First-principles data

H3HfNi (space group Pnma) / DFT (r2SCAN) / magnetic moment per atom: 0.0 Bohr magnetons per atom
Cu9Si4Sr (space group I4/mcm) / DFT (r2SCAN) / density: 6.80 g/cm³ / energy relative to competing phases: -59 meV atom⁻¹ / cohesion energy: 4.21 eV/atom / total density of states (TDOS) at EF: 0.16 per eV per atom
AsO3Tl (space group R-3) / vdW-DF3-opt2 / formation energy from the elements: -1.2 eV/atom
Cu2SiS3 (space group Cmc21) / DFT (r2SCAN) / formation energy from the elements: -0.6 eV/atom
K2TaNbO6 (space group R3) / hybrid DFT (HSE06) / magnetic moment per atom: 0.0 Bohr magnetons per atom
LiNi2Sn2 (space group P-3m1) / DFT (r2SCAN) / density: 7.35 g/cm³ / energy relative to competing phases: 43 meV atom⁻¹ / cohesion energy: 3.69 eV/atom / total density of states (TDOS) at EF: 0.33 per eV per atom
Ba3O4 (space group P6_3/mmc) / DFT (r2SCAN) / formation energy from the elements: -2.4 eV/atom
Mo2O6Sc (space group P2_1) / r2SCAN+U / mean atomic volume: 12 Å^3/atom
CsS2Tb (space group R-3m) / r2SCAN+rVV10 / B0: 48 GPa
TiO2(HF)·H2O (space group P-1) / G0W0@r2SCAN / one-shot GW band gap: 5.18 eV
Al2S3Tl (space group P-3m1), (0001) facet / DFT (r2SCAN) / surface energy: 0.0 J/m^2
Lu4NPd2 (space group Fd-3m) / DFT (r2SCAN) / magnetic moment per atom: 0.0 Bohr magnetons per atom